PBE0-D3(BJ)/SMD//B3LYP-D4 gives the aqueous reaction HF + ZrF3(NH2) → NH3 + ZrF4 (undissociated molecules at 1 mol/L in pure water, no explicit solvent) (remark: checked against only a few measurements; the continuum hydrates HF too weakly) a Gibbs energy of reaction at 25 °C of -110.2 kJ/mol. HSE06 on r2SCAN geometries predicts that a Ga atom (neighbours O at 1.81, 1.84 and 1.85 Å; H at 1.69 Å; nearest metal Zn at 2.87 Å; 1.69 Å from the defect) at an O vacancy with one H 3.4 Å away (charge -1; as H on metal; the missing O was bonded to 1 Ga and 3 Zn; the metals nearest to the vacant site are Zn at 1.5 Å, Ga at 1.6 Å, Zn at 2.8 Å, Zn at 3.3 Å and Zn at 3.4 Å) in amorphous oxide with a metal composition of In:Ga:Zn = 1:1:2 (remark: such values missed their lab check; a learned potential made the glass; metals trap two of the electrons, and in HSE06 such forms are almost never as stable as charge +1; the sign means little, as η is near 1) has a quadrupole coupling C_Q of ⁷¹Ga of -17.1 MHz and a field-gradient asymmetry η of 0.93. r2SCAN+rVV10//rev-vdW-DF2 gives the reaction SiH3N(CH3)2* → SiH2N(CH3)2* + H* on Si-terminated TaSi2(10-12) precovered with 7.9 CH3 per nm² (1.53 nm² cell) (remark: the same calculation in rev-vdW-DF2 missed its lab check on clean surfaces' barriers; the surface itself rearranges; an adsorbed state may be short-lived; it may split as it lands; the layer has a lower arrangement that the search missed) an activation barrier from the adsorbed reactant of 0.85 eV. DD-PBE0 on HSE06 geometries predicts that fluorine at an interstitial site complexed with substitutional arsenic on the nitrogen site in gallium nitride (charge 0, spin 1/2, about Cs symmetry, nucleus: F with 3 Ga at 2.04 to 2.15 Å and 1 As at 2.15 Å, part of the defect, 2.15 Å from the atom with the most spin) (remark: this charge is never the stable one) has an isotropic ¹⁹F hyperfine coupling a of 488 MHz, an axial ¹⁹F hyperfine coupling b (A∥ = a + 2b) of 235 MHz and a net spin on the atom (in its Voronoi cell) of 0.124 electrons.